Computed values

| Compound | Case | Functional | Remark | Result |
|---|---|---|---|---|
| β-Si₃N₄(0001) with 6.0 NH₂/nm² and 6.0 NH/nm² | band of the scissor of NH2 bonded to Si (7 modes per cell) at the reacting site before the step N-H* + MoCl5 → N-MoCl4* + HCl, cell area 1.5 nm² | DFT-PBEsol | such values missed their lab check in r2SCAN+rVV10 | harmonic wavenumber (intensity-weighted mean) 1445 cm-1 |
| adsorbed cyclo[CH(SiI₂)CHCHCHCH] on the Si-terminated PtSi(011) surface (axes b < a < c) | - | optB88-vdW//rev-vdW-DF2 | the same calculation in rev-vdW-DF2 missed its lab check | formation energy (against HI(g), SiH4(g), CH4(g) and H2(g)) 1.80 eV |